formula	case	functional	remark	Al 2p3/2 binding energy shift relative to the substrate peak [eV]	initial-state Al 2p3/2 chemical shift referenced to the substrate signal [eV]	Al 2p3/2 final-state shift vs. the substrate line [eV]
non-crystalline Al2O3 carrying 7.2 fluorine atoms per nm² of surface	surface Al atom (bonded to F and 3 O, and to O of the adsorbate; 1.5 Å below the adsorbate-free surface's top heavy atom) beside intact adsorbed acetylacetone (enol), surface coverage 0.90 nm⁻²	r2SCAN ΔSCF on r2SCAN+rVV10 geometries	its lab check passed, but had no case like this; one small patch, and a learned potential made the glass; the surface is metastable, as it has a lower form	0.52	0.38	0.14